Simulation summary

We ran PBE+D3(BJ) on a sheet of BiSbSeTe2 (two layers, turned 180°, Te over Sb) (remark: doubtful) and found that its electron affinity χ is 4.41 eV.

We ran PBE+D3(BJ) on a 2D slab of AsSbSe2Te (bilayer, 180° twist, Se on top of Te) (remark: doubtful) and found that its electron affinity χ is 4.77 eV.

When a sheet of BiSbSe2Te (two layers, parallel, Se over Bi) is calculated with HSE06 (remark: doubtful: the result may have an error that comes from the set-up or the analysis), the electron affinity χ is 4.73 eV.

When a 2D slab of InS (bilayer, 180° twist, S above a hollow site) is calculated with PBE+D3(BJ), the electron affinity χ is 4.72 eV.

When a 2D slab of WSeTe is calculated with LDA (remark: doubtful), the electron affinity χ is 3.39 eV.

When a 2D slab of BN is calculated with PBE+D2, the electron affinity χ is 1.14 eV.

When a 2D slab of GaInSTe (bilayer, 180° twist, S on top of Te) is calculated with LDA (remark: doubtful), the electron affinity χ is 4.11 eV.

When a sheet of WSSe (two layers, parallel, Se over W) is calculated with LDA+SOC (remark: doubtful), the electron affinity χ is 5.06 eV.

We ran LDA on a 2D slab of MoTe2 (bilayer, parallel stacking, Te over Te) and found that its electron affinity χ is 4.04 eV.

When a sheet of InGaS2 is calculated with PBE+D3(BJ) (remark: doubtful), the electron affinity χ is 4.24 eV.

We ran PBEsol on a sheet of WTe2 (two layers, turned 180°, Te over a hollow) and found that its electron affinity χ is 3.67 eV.

We ran PBEsol+D3 on a 2D slab of SnSSe (remark: doubtful) and found that its electron affinity χ is 5.37 eV.

We ran PBE on a 2D slab of GeBi2Te4 (bilayer, parallel stacking, Te over Te) and found that its electron affinity χ is 3.90 eV.

We ran LDA on a 2D slab of InTe (bilayer, 180° twist, Te on top of In) and found that its electron affinity χ is 4.29 eV.

We ran HSE06@PBE on a 2D slab of WSe2 (bilayer, parallel stacking, Se over W) (remark: doubtful) and found that its electron affinity χ is 3.36 eV.

When a sheet of WSTe (two layers, parallel, S over Te) is calculated with PBE (remark: doubtful), the electron affinity χ is 2.99 eV.

We ran PBEsol+D3(BJ) on a 2D slab of BiSbTe3 (untwisted bilayer, Te over a subsurface Te site of the other layer) (remark: doubtful) and found that its electron affinity χ is 4.33 eV.

When a 2D slab of Bi2SeTe2 is calculated with rev-vdW-DF2 (remark: doubtful), the electron affinity χ is 5.02 eV.

We ran PBE+D3(BJ) on a 2D slab of SnO2 (bilayer, parallel stacking, O over O) and found that its electron affinity χ is 5.87 eV.

We ran rSCAN on a 2D slab of ZrS2 (untwisted bilayer, S over a subsurface S site of the other layer) and found that its electron affinity χ is 5.44 eV.

When a sheet of Ga2TeSe (two layers, parallel, Te over Se) is calculated with PBE+D3(BJ) (remark: doubtful), the electron affinity χ is 4.54 eV.

When a 2D slab of CdCl2 (bilayer, parallel stacking, Cl over Cd) is calculated with r²SCAN+D3(BJ), the electron affinity χ is 3.89 eV.

When a 2D slab of GaS is calculated with PBE+D4, the electron affinity χ is 3.72 eV.

When a sheet of SnS2 (two layers, parallel, S over a deeper S) is calculated with LDA, the electron affinity χ is 5.42 eV.

When a sheet of WS2 (two layers, turned 180°, S over W) is calculated with revPBE, the electron affinity χ is 3.79 eV.

When a 2D slab of ZnSnSe2 (two stacked monolayers, same orientation, selenium over hollow sites) is calculated with LDA (remark: doubtful), the electron affinity χ is 6.10 eV.

When a sheet of InSe is calculated with LDA, the electron affinity χ is 4.77 eV.

We ran LDA on a 2D slab of Sb2SeTe2 (bilayer, 180° twist, Te on top of Se) (remark: doubtful) and found that its electron affinity χ is 5.02 eV.

When a 2D slab of PbCl2 (untwisted bilayer, Cl over a subsurface Cl site of the other layer) is calculated with r2SCAN, the electron affinity χ is 4.22 eV.

When a 2D slab of SbGaSe2S is calculated with PBE+D3(BJ) (remark: doubtful), the electron affinity χ is 4.83 eV.

When a 2D slab of Al2SeS (bilayer, parallel stacking, Se over S) is calculated with revPBE+D3(BJ) (remark: doubtful), the electron affinity χ is 4.07 eV.

We ran HSE06 on a sheet of PbBi2Te4 (two layers, parallel, Te over Te) and found that its electron affinity χ is 4.31 eV.